Calculated properties

According to optB88-vdW//r²SCAN+rVV10, MoO2Cl2 adsorbed on a full inhibitor layer of benzenethiol (bound by PhSH → C6H5S* + ½ H2; 2.0 per nm²) on bare Mo(110) (1.54 nm² cell) (remark: not checked against measurements; the inhibitors move aside, over an unknown barrier) has a molecular ΔE_ads (negative for binding) of -2.04 eV.
According to HSE06-D3(BJ)//r²SCAN+rVV10, tetrakis(dimethylamido)hafnium adsorbed on a full inhibitor layer of acetic acid (bound by AcOH + OH* → C2H3O2* + H2O; 6.7 per nm²), less one molecule per cell, on amorphous HfO2 with 6.7×10¹⁴ OH/cm² (in-plane cell area 1.19 nm²) (remark: not checked against measurements; one patch of a glass that a learned potential made) has a molecular ΔE_ads (negative for binding) of -1.03 eV.